Zr3HfO8 [I-42m] by DFT (PBEsol) -> a 5.060 Å, lattice parameter c 10.33 Å, crystallographic density Dx 7.284 g/cc, mean nearest-neighbour distance 2.068 Å